Calculated properties

Task: estimate the PBEsol on HSE06 geometries result for Ni on Zr's site in monoclinic ZrO2 (P21/c) (charge 0, spin 1, about C1 symmetry, nucleus: Ni with 6 O at 1.86 to 2.18 Å, part of the defect and with the most spin) (remark: transition-metal guests' couplings missed their lab check; a lower, rearranged state exists; not a gapped ground state in this method; much of the isotropic part may be the PAW potential's error; the orbital term is left out, and may be large).
Answer: isotropic ⁶¹Ni hyperfine interaction 25.9 MHz